formula  symmetry  method  plasma frequency [eV]  rms Fermi velocity [×10⁵ m/s]  resistivity times mean free path [×10⁻¹⁶ Ω m²]  lowest plasma frequency [eV]  highest plasma frequency [eV]  resistivity times mean free path along best axis [×10⁻¹⁶ Ω m²]
Ca3Pd4In4  Immm  r2SCAN  4.38  6.25  17.0  3.98  4.81  14.0
Ca2Mg15In2  R-3m  r2SCAN  3.52  5.75  24.8  3.32  3.87  20.6
zirconium antimonide (Zr$_2$Sb)  Pnma  r2SCAN  2.56  2.78  22.2  2.25  3.05  16.0
yttrium indium silicide (Y$_2$InSi$_2$)  P4/mbm  r2SCAN  3.68  6.15  23.1  3.60  3.71  21.7
intermetallic Ba$_5$Pt$_2$  C2/c  r2SCAN  1.37  2.02  58.0  1.26  1.48  49.3
Ca6MgIn5  Cmmm  r2SCAN  4.80  7.42  16.7  3.86  5.28  13.8
triclinic RhBi$_2$  -  r2SCAN+rVV10  1.93  4.43  65.4  1.49  2.36  51.2
Sr2Pt4SnBi3  P-4m2  r2SCAN+rVV10  4.08  5.33  17.2  2.34  4.72  13.4